As on Ga's site near the interface of pseudomorphic In0.5Ga0.5As on InP(001), 8.1 Å into the In0.5Ga0.5As from interface 1, at a site bonded to 4 As | HISS (remark: one site in one model; shallow levels aren't counted) | equilibrium charge state with E_F = E_VBM of In0.5Ga0.5As: 2 e | stable charge q at the In0.5Ga0.5As conduction-band edge Fermi level position: 0.00 e
As dangling bond backed by one each of As, Ga and In, with a SH group added, near the interface of Al2O3 on As-terminated In0.5Ga0.5As(001), 1.3 Å from interface 2 on the In0.5Ga0.5As side, bottom As-terminated In0.5Ga0.5As(001) surface in contact with Al2O3 | TASK (remark: one site in one model; shallow levels aren't counted; a lower structure may be missing; the passivant also bonds to other atoms; the passivant doesn't stay bonded at the defect; the defect moves or rebonds away from this site; a nearby site is lower; a lower state of another sort isn't counted; its depth differs with its charge) | equilibrium charge state with E_F = E_VBM of In0.5Ga0.5As: 0.00 e | stable charge q at the In0.5Ga0.5As conduction-band edge Fermi level position: -2 e